Simulation summary

- h-BN (P6_3/mmc, No. 194), Be_B-Be_B associate, at the measured lattice, charge -1, spin 1/2, about C2 symmetry, nucleus: B with 3 N at 1.42 to 1.45 Å, 3.13 Å from the atom with the most spin: r2SCAN on HSE06 geometries (remark: in a test radical the isotropic part was over 25% off the all-electron value) isotropic ¹¹B hyperfine coupling constant -0.89 MHz, dipolar hyperfine coupling T of ¹¹B (A∥ = a_iso + 2T) -0.54 MHz